{"formula": "cubic zinc-blende Ga0.75Sc0.25N with 12.5% of the cations substituted by Y", "case": "zero external stress, random alloy modelled by one Ga30Sc12Y6N48 SQS", "xc": "r2SCAN+rVV10", "volume per cation site [Å³]": 25.56}
{"formula": "Ce-doped polar orthorhombic HfO2 (Pca2₁) with Ce on 6.25% of cation sites", "case": "(111) epitaxial film, +2% biaxial strain, alloy modeled by one Hf30Ce2O64 SQS", "xc": "r2SCAN+rVV10", "volume per cation site [Å³]": 34.42, "mean polar displacement of the anions from their fluorite sites [Å]": 0.261, "mean in-plane stress (positive if tensile) [GPa]": 7.1}